DFT results

Formula & Space group & Method & Density of states within about 0.4 eV of the Fermi level [states/eV per atom] \\
\hline
In$_{9}$SnBi$_{2}$ & P4/mmm & HISS & 0.444 \\